ordered YAlGe0.5Si0.5 (space group Amm2, no. 38)
functional: DFT (PBEsol)
bulk modulus: 92 GPa

ordered CrMo0.75W0.25N2 (space group P-3m1, no. 164)
functional: PET-OMat-S (machine-learned potential)
bulk modulus: 270 GPa